Simulation summary

Formula & Symmetry & Theory & Result & experiment \\
\hline
orthorhombic perovskite yttrium scandate & - & HSE06 hybrid DFT & calculated direct band gap 6.37 eV; crystal density 4.95 g cm⁻³; formation energy ΔE$_{cp}$ relative to the most competing phases 30 meV per atom & density = 4.931 g/cm³ (perovskite, from unit-cell volume) \\
CsMoF4 & P4/mmm & r2SCAN meta-GGA & calculated direct band gap 2.49 eV & - \\
TiGeSe$_{3}$ & P-1, #2 & r²SCAN+rVV10 & calculated direct band gap 0.37 eV & - \\
Rb2BeHfO4 & I-4 & HSE06 hybrid DFT & calculated direct band gap 5.23 eV & - \\